Simulation summary

HISS gives the Si_i–As_Si pair in Si (N↑ − N↓ equivalent to 0 μB at q = +3 and 1 μB at q = +2) (remark: one charge is never the lowest (negative U); the pair isn't bound at some charges; the carrier changes its orbital on the way; such barriers missed their lab check, and real ones can be far lower) a hole capture barrier E_b (classical, CCD, initial charge state q = +2) of 0.00 eV and a Marcus hole-capture barrier, q = +2 of 0.00 eV. HISS predicts that N_i in zincblende SiC (N↑ − N↓ equivalent to 1 μB at q = 0 and 0 μB at q = -1) (remark: a lower electronic state was found; the carrier changes its orbital on the way; such barriers missed their lab check, and real ones can be far lower) has a classical electron capture barrier at charge 0 from the configuration coordinate diagram of 0.42 eV, an electron capture barrier from Marcus theory (initial charge state 0) of 0.22 eV and a Marcus hole-capture barrier, q = -1 of 0.60 eV. r2SCAN meta-GGA predicts that Mg_Hf in ferroelectric orthorhombic HfO2 (total magnetic moment 1 μB for q = +1 and 0 μB for q = 0, metastable configuration at q = 0) (remark: the same atoms are lower as another defect; from an extrapolated curve; such barriers missed their lab check, and real ones can be far lower) has a classical electron capture barrier at charge +1 from the configuration coordinate diagram of 2.36 eV, a hole capture barrier E_b (classical, CCD, initial charge state q = 0) of 0.13 eV and a Marcus hole-capture barrier, q = 0 of 0.15 eV. DD-r2SCAN gives Sb_Ga in monoclinic Ga2O3 (6-coordinate Ga site, mean Ga–O bond length 2.00 Å, spin-only moments 0 μB (charge +2) and 1 μB (charge +1)) (remark: one charge is never the lowest (negative U); the host also self-traps holes; such barriers missed their lab check, and real ones can be far lower) a hole capture barrier E_b (classical, CCD, initial charge state q = +1) of 1.59 eV.